formula, symmetry, method, remark, result
MgBeSe2, I-42d, LDA, -, volume per atom 20.4 Å^3/atom
hexagonal GeSiSn2, "P-6m2, #187", r2SCAN+SOC, -, density of electronic states g(E) within roughly 0.2 eV on either side of the Fermi level 0.012 states/eV per atom
rhombohedral Cl2IRb, "R-3m, #166", r²SCAN, -, "orientationally averaged electronic relative permittivity ε_r,∞ 3.186; long-wavelength index of refraction (isotropic average) 1.785; birefringence n_∥ − n_⊥ relative to the optic axis 0.482"
AlBP2, R3m, r²SCAN, without LO-TO splitting, top zone-centre optical mode 712 cm^-1